First-principles data

| Crystal | System | Theory | Remark | Result |
|---|---|---|---|---|
| *MoOCl4 + *Si → *MoOCl3 + *SiCl on Mo(321) | - | r²SCAN+rVV10//rev-vdW-DF2 | this method puts whole depositions too far uphill | reaction energy for separately adsorbed reactants and products -0.26 eV |
| adsorbed methanol on the bare (110) surface of tungsten | coverage 0.88 per nm², intact | r²SCAN+rVV10 | - | shortest bond from adsorbate O to surface W 2.22 Å; largest C-O bond length change, adsorbed minus free molecule 0.026 Å; largest O-H bond length change, adsorbed minus free molecule 0.009 Å; largest C-H bond length change, adsorbed minus free molecule -0.008 Å |